TiN(100) (clean surface), reaction C7H5O2* → C7H5O* + O* at a full inhibitor layer of benzoic acid (bound by PhCOOH → C7H5O2* + ½ H2; 5.6 per nm²), 1.78 nm² surface unit cell by r2SCAN+rVV10 (remark: this method missed its lab check on layers' densities and losses) -> activation barrier 2.73 eV
wurtzite CoO(0001) with 5.7 bridging OH per nm² (a model of native cobalt oxide), reaction O-H* + HfCp2Me2 → O-Hf(C5H5)Me2* + CpH (HfCp2Me2 = bis(cyclopentadienyl)dimethylhafnium), 1.40 nm² surface unit cell by optB88-vdW//r2SCAN+rVV10 (remark: r2SCAN+rVV10 missed its lab check on barriers; a lower path may exist; this method nearly closes the oxide's gap) -> activation barrier (from the adsorbed state) 1.00 eV, transition-state energy (relative to the separated reactants) 0.13 eV